Within HSE06, the tin fluoride SnF$_4$ in Fdd2 is found to have a calculated energy band gap of 5.46 eV.

Within DD-r²SCANH with spin-orbit coupling, BrCsHgO in Cmcm is found to have a calculated energy band gap of 4.78 eV.

Within HSE06, the rubidium platinum hydride Rb$_2$PtH$_4$ in P4$_2$/mnm is found to have a calculated energy band gap of 4.45 eV.

Within HSE06, CsRbSe in F-43m is found to have a calculated energy band gap of 2.66 eV.

Within r2SCAN, SbBO3 in P21/c (no spin) is found to have a calculated energy band gap of 3.98 eV.

β-Al2TiO5 in Cmcm was studied in HSE06, where its calculated energy band gap equals 4.84 eV.

BaS2O7 in Imm2 was studied in HSE06, where its calculated energy band gap equals 6.86 eV.

AlHO$_2$ in P2$_1$2$_1$2$_1$ was studied in GW (G₀W₀@r²SCAN), where its calculated energy band gap equals 9.53 eV.